rhombohedral Li2Lu2Pd2SiGe (R3m) by DFT (PBEsol) => energy of formation -0.74 eV/atom